Calculated properties

Task: estimate the result of a mean-field microkinetic model on r2SCAN+rVV10//rev-vdW-DF2 (worse than guessing on published processes) for thermal MoSi<sub>2</sub> ALD (MoF<sub>5</sub> → SiH<sub>3</sub>N(CH<sub>3</sub>)<sub>2</sub>) on the Si-terminated (10-11) face of hexagonal-phase MoSi<sub>2</sub> (doses: 10 Pa for 2 s then 100 Pa for 10 s, with 5 s purges) (remark: this model missed its lab check; saturation is unsure, as dense layers rebuild the surface; no growth of MoSi2, with solid Si3N4 favoured; that may be false, as this functional puts deposition too far uphill; a gap in growth may be false, as a full layer can jam in the model).
Answer: net growth per cycle (GPC) of Mo at 300 °C 0.00 atoms/nm² and net growth per cycle (GPC) of Si at 300 °C -0.021 atoms/nm²